Computed values

The Y–Ti complex (Y_Al–Ti_Al) in wurtzite AlN (space group P6_3mc, no. 186) (charge -1, spin 1, about Cs symmetry, nucleus: N with 2 Al at 1.81 Å, 1 Y at 2.12 Å and 1 Ti at 2.18 Å, 2.18 Å from the atom with the most spin) was studied in DD-PBE0 on HSE06 geometries, where its isotropic ¹⁴N hyperfine coupling a equals -2.84 MHz, its axial ¹⁴N hyperfine coupling b (A∥ = a + 2b) equals -0.52 MHz, its quadrupole coupling eQVzz/h of ¹⁴N equals -1.29 MHz and its net spin on the atom (in its Voronoi cell) equals 0.055 electrons.
a freestanding (011)-oriented nonpolar Pbcn HfO2 thin film with a thickness of 8 cation layers (3 adsorbed H2O per face per 38 Å² surface unit cell, indices based on a 4.9 × 5.7 × 5.2 Å unit cell) was studied in r2SCAN+rVV10 (remark: not checked against measurements), where its mean bond length of O bound to 2 cations (at the surface) equals 1.98 Å, its mean Bader charge of O bound to 2 cations (at the surface) equals -1.28 e, its mean bond length of O bound to 3 cations (at the surface) equals 2.10 Å, its mean Bader charge of O bound to 3 cations (at the surface) equals -1.33 e, its mean bond length of OH bound to 1 cation (at the surface) equals 2.07 Å and its mean Bader charge of OH bound to 1 cation (at the surface) equals -0.69 e.
Cl at a vacancy of Cu near Cu on Al's site in Cu2Al3 (space group P-3m1, no. 164) (one Al(2d) atom replaced) was studied in PBEsol + defect scattering theory (remark: not checked against measurements), where its residual resistivity in the dilute limit (averaged over directions) equals 29.1 μΩ cm per at.%.
the initial TS of Si–Si bond oxidation in SiH2(SiH3)–SiH3 (silicon cluster model) by HO2⁻ in aqueous solution (2 further explicit waters, etchant at 1 mol/L, multistep oxidation; at this point: Si-O forms) was studied in ωB97M-V/SMD//B3LYP-D4 (remark: the vibrations don't confirm a saddle), where its Si-Si Wiberg bond order (bond to the leaving group) equals 1, its intrinsic atomic orbital charge on the central Si equals 0.20 e and its intrinsic atomic orbital charge on the leaving Si equals 0.43 e.